- NiZrSe5 (P21/m, monoclinic): HSE06+D3 D_calc 6.27 g/cm³
- NbCo2As3 (P21/c, monoclinic): r2SCAN+rVV10 formation energy -0.24 eV/atom
- ZrNbMoS5 (Cm, monoclinic): r2SCAN+rVV10 calculated bandgap energy 0.08 eV
- FeSi3O8 (P2): r2SCAN+U largest atom-resolved magnetic moment 3.30 μB, volume magnetization μ0M 0.00 T, FM stabilisation energy against the most favourable competing order -2 meV per magnetic atom
- CdTe (P42/mnm): r2SCAN+rVV10 calculated bandgap energy 1.29 eV [experimental value: CdTe (zincblende, F-43m): band gap = 1.43 eV (298 K)]
- Hf2Cu7 (P3m1), no spin: r²SCAN formation energy -0.12 eV/atom
- KGaSe2 (I-4m2, tetragonal): DD-r2SCANH with spin-orbit coupling calculated bandgap energy 2.58 eV
- NiPdF4 (P21/c, monoclinic): r²SCAN largest atom-resolved magnetic moment 1.69 μB, volume magnetization μ0M 0.00 T, FM stabilisation energy against the most favourable competing order -55 meV per magnetic atom
- Pt3Se2 (Cmmm, orthorhombic): r2SCAN+rVV10 D_calc 12.08 g/cm³, energy relative to competing phases 107 meV per atom, E_coh per atom 4.97 eV/atom, N(EF) 0.32 per eV per atom
- Ag2HfVO5 (R-3, rhombohedral): r2SCAN+U formation energy -2.20 eV/atom
- Ti2OSe2 (P21/m, monoclinic): r2SCAN+rVV10 cell volume per atom 18.1 Å³/atom
- Zr2Mn3Ga (P63/mmc, hexagonal), double counting: fixed, bands: r2scan, kelvin: 600: r2SCAN+DMFT at 600 K with a fixed double counting, paramagnetic DMFT-calculated electronic gap of the paramagnet 0.0 eV, DFT+DMFT mass enhancement factor 1.36, Sommerfeld coefficient γ per formula unit from DMFT 12.4 mJ/(mol K²), largest long-lived local moment along one axis in paramagnetic DMFT 0.33 μB, highest DMFT-calculated instantaneous local moment along the quantization axis 1.99 μB